Computed values

r2SCAN+SOC gives SrZn2Bi2 in P-3m1, no. 164 a volume of 29.3 Å³ per atom.

PET-MAD-S 1.6 (machine-learned potential) gives Sr2PtPd3 in R-3m (-1.6% biaxial strain in the (10-10) plane) (remark: without LO-TO splitting) a highest zone-center phonon of 219 cm⁻¹.

LDA predicts that ordered Hf0.5Zr0.5RuSb in P-4m2, no. 115 has a computed band gap of 0.00 eV.

HSE06 predicts that Ni2AuGa in P4/mmm, no. 123 has a computed band gap of 0.00 eV.

GFN1-xTB (tight binding) gives Nb8V in I4/mmm a volume of 17.8 Å³ per atom.

MACE-MPA-0 (machine-learned potential) gives ZrVW in P4/nmm, no. 129 a bulk modulus of 146 GPa.

LDA predicts that GaSb4P2As3 in I-4m2, no. 119 has a lowest optical phonon at the zone centre (negative if imaginary) of -36.81 cm⁻¹.

LAK predicts that SrCo2Ge2 in I4/mmm (on the lattice of SrRu2Ge2) (remark: doubtful: the cell isn't fully relaxed) has a density of states within about 0.2 eV of the Fermi level of 0.650 states/eV per atom, a spin polarisation near the Fermi level of -38.73 % and a largest spin moment on one atom of 1.829 μB.